DFT results

InGaZnO4 in the amorphous phase, O atom (bonded to 1 In, 2 Ga and 1 Zn; 2.64 Å from the defect) at an O vacancy holding two H (charge 0; as two H on metals; the missing O was bonded to 1 In, 1 Ga and 1 Zn; nearest metals Ga at 1.9 Å, Zn at 2.3 Å, In at 2.5 Å, Ga at 2.8 Å and Ga at 3.1 Å) by HSE06 on r2SCAN geometries (remark: such values missed their lab check; a learned potential made the glass; includes a lasting rearrangement of the glass) => ¹⁷O C_Q 2.91 MHz